formula & system & theory & remark & initial-state O 1s binding-energy shift (relative to its element's mean in the defect-free film) [eV] & initial-state O 1s binding-energy shift (relative to the same atom without the defect) [eV] \\
\hline
InGaZnO$_4$ with an amorphous structure & O atom (bonded to 2 In and 2 Zn; 2.75 Å from the defect) at an O vacancy holding one H (charge +1; as H on metal; the missing O was bonded to 1 In, 2 Ga and 1 Zn; nearest metals Zn at 2.0 Å, Ga at 2.2 Å, In at 2.3 Å, Zn at 3.3 Å and Ga at 3.4 Å) & r²SCAN & not checked against measurements; a learned potential made the glass; includes a lasting rearrangement of the glass; without the cell's charged background, about 0.2 eV higher per unit of positive charge; with the core hole its sign may differ & -0.18 & -0.08 \\